## KAgC2 in P4/mmm, No. 123, under biaxial strain of -1.5% in the (110) plane
HISS results
calculated band gap E_g: 3.66 eV

## BaP3 in P2_1/c, No. 14
DD-RSH-CAM+SOC results
calculated band gap E_g: 2.13 eV